First-principles data

formula & case & method & remark & result \\
\hline
gaseous HfCl3(OH)⁻ & doublet, anion of: trichloro(hydroxo)hafnium & ωB97X-D3(BJ) & - & highest Hirshfeld spin population on one Cl atom 0.04; Hirshfeld spin population on the hydroxo ligand 0.03 \\
gaseous HfCl3(Me-amd)⁺ & doublet, cation of: trichloro(N,N'-dimethylacetamidinato)hafnium & ωB97X-D3(BJ) & - & highest Hirshfeld spin population on one Cl atom 0.01; Hirshfeld spin population on the N,N'-dimethylacetamidinato ligand 0.97 \\
gaseous BCl3(py)⁻ & doublet, anion of: trichloro(pyridine)boron & ωB97X-D3(BJ) & - & highest Hirshfeld spin population on one Cl atom 0.01; Hirshfeld spin population on the pyridine ligand 0.95 \\
gaseous SiCl3(dmp)⁻ & doublet, anion of: trichloro(3-dimethylaminopropyl)silane & ωB97X-D3(BJ) & - & highest Hirshfeld spin population on one Cl atom 0.15; Hirshfeld spin population on the 3-dimethylaminopropyl ligand 0.09 \\
gaseous MoCl4(OtBu) & name: (tert-butoxo)tetrachloromolybdenum & ωB97X-D3(BJ) & - & highest Hirshfeld spin population on one Cl atom 0.06; Hirshfeld spin population on the tert-butoxo ligand -0.02 \\
gaseous TaCl5(PMe3)⁻ & doublet, anion of: pentachloro(trimethylphosphine)tantalum & ωB97X-D3(BJ) & - & highest Hirshfeld spin population on one Cl atom 0.07; Hirshfeld spin population on the trimethylphosphine ligand 0.06 \\
gaseous WCl5(NHMe2) & name: pentachloro(dimethylamine)tungsten & ωB97X-D3(BJ) & - & highest Hirshfeld spin population on one Cl atom 0.08; Hirshfeld spin population on the dimethylamine ligand 0.02 \\
gaseous TaCl4(OEt)⁺ & doublet, cation of: tetrachloro(ethoxo)tantalum & ωB97X-D3(BJ) & - & highest Hirshfeld spin population on one Cl atom 0.50; Hirshfeld spin population on the ethoxo ligand 0.00 \\
gaseous SbCl3(OH2)⁺ & doublet, cation of: aquatrichloroantimony & ωB97X-D3(BJ) & - & highest Hirshfeld spin population on one Cl atom 0.25; Hirshfeld spin population on the aqua ligand 0.09 \\
gaseous WCl4Br⁻ & triplet, anion of: bromotetrachlorotungsten & ωB97X-D3(BJ) & - & highest Hirshfeld spin population on one Cl atom 0.12; Hirshfeld spin population on the Br atom 0.12 \\
gaseous NbCl4(NHMe)⁻ & doublet, anion of: tetrachloro(methylamido)niobium & ωB97X-D3(BJ) & - & highest Hirshfeld spin population on one Cl atom 0.06; Hirshfeld spin population on the methylamido ligand 0.05 \\
gaseous GeCl3(NEtMe)⁻ & doublet, anion of: trichloro(ethylmethylamino)germane & ωB97X-D3(BJ) & - & highest Hirshfeld spin population on one Cl atom 0.22; Hirshfeld spin population on the ethylmethylamido ligand 0.06 \\
gaseous SiCl3(NCO)⁻ & doublet, anion of: trichloro(isocyanato)silane & ωB97X-D3(BJ) & - & highest Hirshfeld spin population on one Cl atom 0.19; Hirshfeld spin population on the isocyanato ligand 0.04 \\
gaseous WCl3(NH2)⁺ & doublet, cation of: amidotrichlorotungsten & ωB97X-D3(BJ) & - & highest Hirshfeld spin population on one Cl atom 0.10; Hirshfeld spin population on the amido ligand 0.04 \\
gaseous HfCl3(OAc)⁺ & doublet, cation of: (acetato)trichlorohafnium & ωB97X-D3(BJ) & - & highest Hirshfeld spin population on one Cl atom 0.50; Hirshfeld spin population on the acetato ligand 0.00 \\
gaseous HfCl3(Me-amd)⁻ & doublet, anion of: trichloro(N,N'-dimethylacetamidinato)hafnium & ωB97X-D3(BJ) & - & highest Hirshfeld spin population on one Cl atom 0.02; Hirshfeld spin population on the N,N'-dimethylacetamidinato ligand 0.84 \\
gaseous InCl2(dmp)⁻ & doublet, anion of: dichloro(3-dimethylaminopropyl)indium & ωB97X-D3(BJ) & - & highest Hirshfeld spin population on one Cl atom 0.09; Hirshfeld spin population on the 3-dimethylaminopropyl ligand 0.21 \\
gaseous GeCl3(OEt)⁺ & doublet, cation of: trichloro(ethoxy)germane & ωB97X-D3(BJ) & the ion is at best metastable & highest Hirshfeld spin population on one Cl atom 0.01; Hirshfeld spin population on the ethoxo ligand 0.97 \\
gaseous BCl2(NEt2)⁻ & doublet, anion of: dichloro(diethylamino)borane & ωB97X-D3(BJ) & the ion is at best metastable & highest Hirshfeld spin population on one Cl atom 0.11; Hirshfeld spin population on the diethylamido ligand 0.18 \\
gaseous GaCl2(OH)⁻ & doublet, anion of: dichloro(hydroxo)gallium & ωB97X-D3(BJ) & - & highest Hirshfeld spin population on one Cl atom 0.11; Hirshfeld spin population on the hydroxo ligand 0.09 \\
gaseous WCl5(C2H4) & name: pentachloro(ethylene)tungsten & ωB97X-D3(BJ) & - & highest Hirshfeld spin population on one Cl atom 0.09; Hirshfeld spin population on the ethylene ligand 0.03 \\
gaseous TaCl4(NMe2)⁺ & doublet, cation of: tetrachloro(dimethylamido)tantalum & ωB97X-D3(BJ) & - & highest Hirshfeld spin population on one Cl atom 0.06; Hirshfeld spin population on the dimethylamido ligand 0.90 \\
gaseous SiCl3(OSiH3)⁻ & doublet, anion of: trichloro(siloxy)silane & ωB97X-D3(BJ) & - & highest Hirshfeld spin population on one Cl atom 0.19; Hirshfeld spin population on the siloxo ligand 0.03 \\
gaseous TaCl4(NHtBu)⁺ & doublet, cation of: (tert-butylamido)tetrachlorotantalum & ωB97X-D3(BJ) & the ion is at best metastable & highest Hirshfeld spin population on one Cl atom 0.07; Hirshfeld spin population on the tert-butylamido ligand 0.88 \\